First-principles data

PtAu2Cu9(0001) surface [P-3m1, #164], thickness t = 6.4 Å / PET-MAD-S 1.6 (machine-learned potential) / E_surf: 1.4 J m⁻²
KHg2(100) surface [Imma, #74], thickness t = 5.1 Å / SevenNet-0 (machine-learned potential) / E_surf: 0.1 J m⁻²
aluminum nitride(11-20) surface, thickness t = 9.4 Å / CHGNet 0.3.0 (machine-learned potential) / E_surf: 1.7 J m⁻²
SnSi2CGe2 [Imm2], (100) surface, 5.6 Å film / DFT (LDA) / E_surf: 1.3 J m⁻²
rock-salt lead telluride(001) surface, thickness t = 12.9 Å / TPSS (remark: doubtful: it includes the strain energy of another functional's geometry) / E_surf: 0.2 J m⁻²
WSiC2(11-20) surface [P63mc, #186], thickness t = 6.2 Å / DFT-r2SCAN (remark: doubtful: it includes the strain energy of another functional's geometry) / E_surf: 2.1 J m⁻²
HfZrCN [P4/mmm], (110) surface, 6.9 Å film / DFT-PBEsol (remark: doubtful: it includes the strain energy of another functional's geometry) / E_surf: 1.7 J m⁻²
ZrGe2SiO8(010) surface [Cmmm, #65], thickness t = 9.6 Å / DFT-PBE (remark: doubtful: it includes the strain energy of another functional's geometry) / E_surf: 0.9 J m⁻²
TaW2Mo(010) surface [Cmm2, #35], thickness t = 4.5 Å / DFT-r2SCAN (remark: doubtful: it includes the strain energy of another functional's geometry) / E_surf: 3.1 J m⁻²
calcium carbide-II(010) surface, thickness t = 6.1 Å / DFT-PBEsol / E_surf: 1.0 J m⁻²
khatyrkite (Al2Cu), (101) surface plane, thickness t = 5.6 Å / DFT-PBEsol / E_surf: 1.3 J m⁻²
FePt2Ni(110) surface [Pmmm, #47], thickness t = 8.6 Å / EAM (force field) / E_surf: 2.4 J m⁻²
NbIrGe(001) surface [Pnma, #62], thickness t = 14.9 Å / DFT-PBE / E_surf: 2.3 J m⁻²
MgCdZn2O4 [P3m1], (11-20) surface, 6.7 Å film / DFT-PBE / E_surf: 0.8 J m⁻²
CoNi2(0001) surface [P-3m1, #164], thickness t = 18.0 Å / EAM (force field) / E_surf: 2.8 J m⁻²
HfZrTi2N2 [Cmmm], (100) surface, 10.4 Å film / DFT-PBEsol / E_surf: 2.2 J m⁻²
ordered Mg0.5Zn0.5O(11-20) surface [R3m, #160], thickness t = 9.7 Å / DFT-PBEsol / E_surf: 1.2 J m⁻²
MnFe2Co [P4mm], (110) surface, 3.9 Å film / DFT-PBEsol / E_surf: 2.9 J m⁻²
beta-Ga2O3 [C2/m], (100) surface, 6.0 Å film / RPBE (remark: doubtful: it includes the strain energy of another functional's geometry) / E_surf: 0.3 J m⁻²
ReSb4 [P-1], (010) surface, 19.4 Å film / optB88-vdW (remark: doubtful: it includes the strain energy of another functional's geometry) / E_surf: 0.6 J m⁻²
NiCu3 [Pmmm], (110) surface, 8.2 Å film / DFT-PBEsol / E_surf: 1.8 J m⁻²
CuPt-ordered GaAlAs2 [R3m], (11-20) surface, 12.1 Å film / DFT-PBE (remark: doubtful: it includes the strain energy of another functional's geometry) / E_surf: 0.7 J m⁻²
CuTaO3(11-20) surface [R-3c, #167], thickness t = 5.2 Å / RPBE (remark: doubtful: it includes the strain energy of another functional's geometry) / E_surf: 0.6 J m⁻²
scandium oxide(10-11) surface [P-3m1, #164], thickness t = 10.3 Å / DFT-PBE (remark: doubtful: it includes the strain energy of another functional's geometry) / E_surf: 1.9 J m⁻²